DFT results

* Pca2_1 HfO<sub>2</sub> (111) slab in vacuum (2 cation layers), polar axis c, 1×2 cell, with 1 × (O²⁻ added on the positive face and O²⁻ taken off on the negative face) per 90 Å² cell, faces named by its polarization as cut: PBEsol on r2SCAN+rVV10 geometries (remark: not checked against measurements; the film left that phase as it relaxed, and what it became depends on the search) excess energy per surface area (mean of both faces, relative to the crystal) 1.128 J/m², energy relative to the bulk monoclinic (P21/c) phase 850.8 meV per cation, energy change from the bare film (per pair of charges put on the faces, negative if favorable) -1.743 eV, vacuum level at the polarization's positive face minus that at its negative face 0.03 eV
* Pca2_1 Hf<sub>0.5</sub>Zr<sub>0.5</sub>O<sub>2</sub> (111) slab in vacuum (8 cation layers), polar axis c, Hf and Zr in alternate planes, with 4 × (O replaced by 2 F) on each face per 45 Å² cell: one-shot HSE06 on r2SCAN+rVV10 orbitals and geometries (remark: not checked against measurements; includes the effect of the field from its faces' net charge) excess energy per surface area (mean of both faces, relative to the crystal and free HF and H2O at 0 K) -0.839 J/m², energy relative to the bulk monoclinic (P21/c) phase and free HF and H2O at 0 K -82.5 meV per cation